Calculated properties

## (001) slab of Hf0.5Zr0.5O2 in the polar orthorhombic Pca2_1 phase between the SrO faces of shorted SrVO3(001) electrodes, 8 cation planes thick, ordered alloy, cubic perovskite SrVO3 strained to fit the film, abrupt single-domain model, polarization counted from cubic fluorite, at the interface that the polarization points away from
r²SCAN+rVV10 results
remark: not checked against measurements; the electrode is strained by up to 6.8%
surface density of contacts between the film's O and the electrode's Sr: 15.1 per nm²
minimum d(O–Sr) across the interface (film O, electrode Sr): 2.46 Å
average O–Sr contact length (O in the film, Sr in the electrode): 2.50 Å
surface density of contacts between the film's Zr and the electrode's Sr: 15.1 per nm²
minimum d(Zr–Sr) across the interface (film Zr, electrode Sr): 3.70 Å
average Zr–Sr contact length (Zr in the film, Sr in the electrode): 3.97 Å